Calculated properties

RbHgSe (space group #63) by MACE-MPA-0 (machine-learned potential) => E_f -0.48 eV/atom
Mg3PbO4 (space group #107) by rev-vdW-DF2 => E_f -2.34 eV/atom